DFT results

Formula & System & Functional & Remark & O 1s core ionization energy (relative to the vacuum level of the surface with no adsorbate, calibrated using one experimental peak) [eV] & O 1s binding energy shift relative to the substrate peak [eV] & O 1s initial-state shift vs. the substrate line [eV] & Final-state term of ΔE$_B$(O 1s) relative to the substrate peak [eV] \\
\hline
hydroxylated m-HfO$_2$(-111) with terminal and bridging OH coverages of 2.3 and 2.3 nm⁻² & surface O atom (bonded to 3 Hf, and to Si of the adsorbate; 1.2 Å below the adsorbate-free surface's top heavy atom) beside reacted SiH3Cl (split into SiH3 (on Hf and O) and Cl (on Hf)), adsorbate coverage of 0.76 per nm² & r2SCAN ΔSCF on r2SCAN+rVV10 geometries & its lab check passed, but had no case like this; other products may be lower & 535.75 & 0.54 & 0.25 & 0.29 \\